Computed values

1. fluorinated monoclinic ZrO2(-111), with 18.0 F per nm², ligand transfer F* + Ga(NMe2)3 → NMe2* + GaF(NMe2)2, which hands NMe2 to a top Zr atom (originally bonded to 5 F and 3 O), 1.33 nm² cell: r²SCAN+rVV10 (remark: the starting site has a lower form; the surface is metastable, as it has a lower form) r(N–Zr) for the newly formed bond, product 1.98 Å